MgCdZn3Se5 (Imm2) was studied in r2SCAN, where its m_e* equals 0.14 m_e.